At the LAK on r²SCAN geometries level, a Ga atom (bonded to 4 O; 3.82 Å from the defect) at an O vacancy holding one H (charge +1; as H on metal; the missing O was bonded to 1 In and 3 Zn; nearest metals Zn at 1.9 Å, Zn at 1.9 Å, Zn at 2.3 Å, In at 2.4 Å and Ga at 3.6 Å) in a-InGaZnO4 (cooling rate 270 K/ps) (remark: such values missed their lab check; a learned potential made the glass) shows a ⁷¹Ga QCC (C_Q) of 13.5 MHz.